Computed values

Calculations on triclinic ordered In0.5Ga0.5Al5N5As in No. 1 (uniaxial [100] strain of +1%) with r2SCAN yield a longest distance from In to its first shell of neighbours of 2.230 Å and a mean transverse strain of -0.266 %.

With r2SCAN, we obtain for triclinic Co3FeIn4Ti8 in No. 1 (P = 4 GPa) a longest distance from In to its first shell of neighbours of 3.107 Å and a change in volume of -3.250 %.

Calculations on orthorhombic ordered InP0.6Sb0.4 in No. 44 ((001) plane strained biaxially by +4.5%) with r2SCAN yield a longest distance from In to its first shell of neighbours of 2.891 Å and a strain normal to the (001) plane of -5.122 %.

With r2SCAN, we obtain for triclinic As2In7N3Sb2 in No. 1 (P = 1 GPa) (remark: doubtful: a label or description may not fit the structure that was computed) a longest distance from In to its first shell of neighbours of 2.760 Å.

Calculations on monoclinic Cs2InSb in No. 11 (uniaxial [010] strain of -1%) with HSE06 yield a longest distance from In to its first shell of neighbours of 2.917 Å and a mean transverse strain of 0.229 %.

Calculations on In6S7 in P21/m (+0.75% biaxial strain in the (001) plane) with r2SCAN yield a longest distance from In to its first shell of neighbours of 3.112 Å and a strain normal to the (001) plane of -0.796 %.

Calculations on monoclinic ordered In0.2Ga0.6Al0.2Sb in No. 8 (uniaxial [1-100] strain of -1.5%) with r2SCAN yield a longest distance from In to its first shell of neighbours of 2.823 Å and a mean transverse strain of 0.362 %.

With r2SCAN, we obtain for monoclinic As6BIn5 in No. 6 ((001) plane strained biaxially by -1%) a longest distance from In to its first shell of neighbours of 2.730 Å and a strain normal to the (001) plane of 0.544 %.

Calculations on orthorhombic InS in No. 58 (uniaxial [001] strain of +0.5%) with HSE06 yield a longest distance from In to its first shell of neighbours of 2.804 Å and a mean transverse strain of -0.188 %.

With r2SCAN, we obtain for InGaB2As4 in P1 a longest distance from In to its first shell of neighbours of 2.546 Å.

With r2SCAN, we obtain for wolframite-type InO4V ((100) plane strained biaxially by +1%) a longest distance from In to its first shell of neighbours of 2.300 Å and a strain normal to the (100) plane of -0.954 %.

Calculations on orthorhombic InNi2 in No. 62 with r2SCAN yield a longest distance from In to its first shell of neighbours of 3.015 Å.

With r2SCAN, we obtain for monoclinic AlGaInIr2PdTa3 in No. 6 (uniaxial [001] strain of -0.75%) a longest distance from In to its first shell of neighbours of 3.016 Å and a mean transverse strain of 0.254 %.

With r2SCAN, we obtain for monoclinic AgInSn2Te4 in No. 10 ((100) plane strained biaxially by +3%) a longest distance from In to its first shell of neighbours of 3.106 Å and a strain normal to the (100) plane of -3.418 %.

With r2SCAN, we obtain for orthorhombic As2Bi3Ga3In2 in No. 44 ((001) plane strained biaxially by -1.5%) a longest distance from In to its first shell of neighbours of 2.865 Å and a strain normal to the (001) plane of 1.521 %.

Calculations on orthorhombic Ag3GdIn3Y2 in No. 38 ((001) plane strained biaxially by -0.5%) with PBEsol yield a longest distance from In to its first shell of neighbours of 3.440 Å and a strain normal to the (001) plane of 0.423 %.